[r²SCAN+U] GaCuRbF6 [C2]: mean atoms-in-molecules (AIM) charge on Rb = 0.94 e, mean atoms-in-molecules (AIM) charge on Cu = 1.44 e, mean atoms-in-molecules (AIM) charge on Ga = 2.19 e, mean atoms-in-molecules (AIM) charge on F = -0.76 e
[r2SCAN] Pt4Pd2Mg [C2/m]: mean atoms-in-molecules (AIM) charge on Mg = 1.64 e, mean atoms-in-molecules (AIM) charge on Pd = -0.24 e, mean atoms-in-molecules (AIM) charge on Pt = -0.29 e
[r²SCAN+rVV10] CsSiTe3 [Cc]: mean atoms-in-molecules (AIM) charge on Cs = 0.78 e, mean atoms-in-molecules (AIM) charge on Si = 0.88 e, mean atoms-in-molecules (AIM) charge on Te = -0.56 e
[r2SCAN] Sc4InC2Sb [P-6m2]: mean atoms-in-molecules (AIM) charge on Sc = 1.65 e, mean atoms-in-molecules (AIM) charge on In = -1.09 e, mean atoms-in-molecules (AIM) charge on C = -2.24 e, mean atoms-in-molecules (AIM) charge on Sb = -1.00 e
[r2SCAN] Ir3CoY2P4 [P-4m2]: mean atoms-in-molecules (AIM) charge on Y = 1.79 e, mean atoms-in-molecules (AIM) charge on Co = 0.15 e, mean atoms-in-molecules (AIM) charge on Ir = -0.81 e, mean atoms-in-molecules (AIM) charge on P = -0.32 e
[r2SCAN] GaMg5Ca6 [Immm]: mean atoms-in-molecules (AIM) charge on Ca = 1.22 e, mean atoms-in-molecules (AIM) charge on Mg = -1.03 e, mean atoms-in-molecules (AIM) charge on Ga = -2.14 e
[r²SCAN+rVV10] CuCsPS3 [P21/c]: mean atoms-in-molecules (AIM) charge on Cs = 0.83 e, mean atoms-in-molecules (AIM) charge on Cu = 0.45 e, mean atoms-in-molecules (AIM) charge on P = 1.26 e, mean atoms-in-molecules (AIM) charge on S = -0.85 e
[r²SCAN+rVV10] Ba3SiN3 [Cmce]: mean atoms-in-molecules (AIM) charge on Ba = 1.13 e, mean atoms-in-molecules (AIM) charge on Si = 3.07 e, mean atoms-in-molecules (AIM) charge on N = -2.15 e
[r²SCAN+rVV10] C9H9Br2CuN2 [C2/m]: mean atoms-in-molecules (AIM) charge on N = -1.29 e, mean atoms-in-molecules (AIM) charge on H = 0.11 e, mean atoms-in-molecules (AIM) charge on Cu = 0.53 e, mean atoms-in-molecules (AIM) charge on C = 0.25 e, mean atoms-in-molecules (AIM) charge on Br = -0.61 e
[r2SCAN] RhNi3S6 [R3]: mean atoms-in-molecules (AIM) charge on Ni = 0.78 e, mean atoms-in-molecules (AIM) charge on Rh = 0.62 e, mean atoms-in-molecules (AIM) charge on S = -0.49 e
[r2SCAN] Pu2Rh3Ga [R-3m]: mean atoms-in-molecules (AIM) charge on Pu = 1.17 e, mean atoms-in-molecules (AIM) charge on Rh = -0.85 e, mean atoms-in-molecules (AIM) charge on Ga = 0.20 e
[r2SCAN] TiNbSnC [P-3m1]: mean atoms-in-molecules (AIM) charge on Ti = 1.50 e, mean atoms-in-molecules (AIM) charge on Nb = 1.27 e, mean atoms-in-molecules (AIM) charge on Sn = -0.77 e, mean atoms-in-molecules (AIM) charge on C = -2.00 e
[r2SCAN] Fe3Pt12Ga [P4/mmm]: mean atoms-in-molecules (AIM) charge on Fe = 1.06 e, mean atoms-in-molecules (AIM) charge on Pt = -0.35 e, mean atoms-in-molecules (AIM) charge on Ga = 0.98 e
[r2SCAN] CrMgYS4 [Imma]: mean atoms-in-molecules (AIM) charge on Y = 2.03 e, mean atoms-in-molecules (AIM) charge on Mg = 1.69 e, mean atoms-in-molecules (AIM) charge on Cr = 1.45 e, mean atoms-in-molecules (AIM) charge on S = -1.29 e
[r²SCAN+rVV10] C18H12N2NiS2 [P21/c]: mean atoms-in-molecules (AIM) charge on N = -1.32 e, mean atoms-in-molecules (AIM) charge on H = 0.06 e, mean atoms-in-molecules (AIM) charge on Ni = 0.98 e, mean atoms-in-molecules (AIM) charge on C = 0.08 e, mean atoms-in-molecules (AIM) charge on S = -0.29 e
[r2SCAN] Al12MnMg16 [Cm]: mean atoms-in-molecules (AIM) charge on Mg = 1.39 e, mean atoms-in-molecules (AIM) charge on Mn = -0.88 e, mean atoms-in-molecules (AIM) charge on Al = -1.78 e
[r²SCAN+U] PuTl2Br6 [P21/c]: mean atoms-in-molecules (AIM) charge on Tl = 0.73 e, mean atoms-in-molecules (AIM) charge on Pu = 2.09 e, mean atoms-in-molecules (AIM) charge on Br = -0.59 e
[r2SCAN] Ni6WV [Pmm2]: mean atoms-in-molecules (AIM) charge on V = 1.18 e, mean atoms-in-molecules (AIM) charge on W = 0.83 e, mean atoms-in-molecules (AIM) charge on Ni = -0.34 e
[r2SCAN] InTi2Hf3 [Cmmm]: mean atoms-in-molecules (AIM) charge on Hf = 0.19 e, mean atoms-in-molecules (AIM) charge on Ti = 0.44 e, mean atoms-in-molecules (AIM) charge on In = -1.46 e
[r2SCAN] PtRhMnTi [F-43m]: mean atoms-in-molecules (AIM) charge on Ti = 1.58 e, mean atoms-in-molecules (AIM) charge on Mn = 0.85 e, mean atoms-in-molecules (AIM) charge on Rh = -0.91 e, mean atoms-in-molecules (AIM) charge on Pt = -1.52 e
[r2SCAN] RuCoZrSi2 [I-4m2]: mean atoms-in-molecules (AIM) charge on Zr = 1.75 e, mean atoms-in-molecules (AIM) charge on Co = -0.50 e, mean atoms-in-molecules (AIM) charge on Ru = -1.58 e, mean atoms-in-molecules (AIM) charge on Si = 0.16 e
[r2SCAN] Bi2AuRh2 [P4/mbm]: mean atoms-in-molecules (AIM) charge on Rh = -0.37 e, mean atoms-in-molecules (AIM) charge on Au = -0.37 e, mean atoms-in-molecules (AIM) charge on Bi = 0.56 e
[r2SCAN] SnGaRh [F-43m]: mean atoms-in-molecules (AIM) charge on Rh = -1.05 e, mean atoms-in-molecules (AIM) charge on Ga = 0.44 e, mean atoms-in-molecules (AIM) charge on Sn = 0.61 e
[r2SCAN] Pt9Fe2Nb [P4/mmm]: mean atoms-in-molecules (AIM) charge on Nb = 1.75 e, mean atoms-in-molecules (AIM) charge on Fe = 1.03 e, mean atoms-in-molecules (AIM) charge on Pt = -0.42 e
[r2SCAN] Cu4Pd2Sr3 [C2/m]: mean atoms-in-molecules (AIM) charge on Sr = 1.37 e, mean atoms-in-molecules (AIM) charge on Pd = -1.05 e, mean atoms-in-molecules (AIM) charge on Cu = -0.50 e
[r²SCAN+rVV10] C12H8AgF3N2O4S [P-1]: mean atoms-in-molecules (AIM) charge on Ag = 0.67 e, mean atoms-in-molecules (AIM) charge on C = 0.41 e, mean atoms-in-molecules (AIM) charge on O = -1.33 e, mean atoms-in-molecules (AIM) charge on N = -1.29 e, mean atoms-in-molecules (AIM) charge on H = 0.11 e, mean atoms-in-molecules (AIM) charge on S = 3.50 e
[r²SCAN+U] KMoP2O7 [P21/c]: mean atoms-in-molecules (AIM) charge on K = 0.90 e, mean atoms-in-molecules (AIM) charge on Mo = 2.13 e, mean atoms-in-molecules (AIM) charge on P = 3.88 e, mean atoms-in-molecules (AIM) charge on O = -1.54 e
[r²SCAN+rVV10] Bi3Y6Sb2Te [C2/m]: mean atoms-in-molecules (AIM) charge on Y = 1.71 e, mean atoms-in-molecules (AIM) charge on Bi = -1.72 e, mean atoms-in-molecules (AIM) charge on Sb = -1.82 e, mean atoms-in-molecules (AIM) charge on Te = -1.47 e
[r2SCAN] Mg2Ni3Al9 [C2/c]: mean atoms-in-molecules (AIM) charge on Mg = 1.60 e, mean atoms-in-molecules (AIM) charge on Ni = -3.69 e, mean atoms-in-molecules (AIM) charge on Al = 0.87 e
[r2SCAN] Hf4CNS2 [P-3m1]: mean atoms-in-molecules (AIM) charge on Hf = 1.80 e, mean atoms-in-molecules (AIM) charge on C = -2.28 e, mean atoms-in-molecules (AIM) charge on N = -2.03 e, mean atoms-in-molecules (AIM) charge on S = -1.45 e
[r2SCAN] Rh2CoYB [P4/mmm]: mean atoms-in-molecules (AIM) charge on Y = 1.72 e, mean atoms-in-molecules (AIM) charge on Co = -0.06 e, mean atoms-in-molecules (AIM) charge on Rh = -0.71 e, mean atoms-in-molecules (AIM) charge on B = -0.24 e
[r²SCAN+rVV10] K5CsAt6 [C2/m]: mean atoms-in-molecules (AIM) charge on Cs = 0.78 e, mean atoms-in-molecules (AIM) charge on K = 0.82 e, mean atoms-in-molecules (AIM) charge on At = -0.81 e